Simulation summary

| crystal | theory | remark | substitution energy (Al taken from solid Al, Rh returned to solid Rh) [eV] |
|---|---|---|---|
| Al_Rh in Rh(110) (site depth 4.0 Å) | rev-vdW-DF2 | this method missed its lab check on pure metals | -1.91 |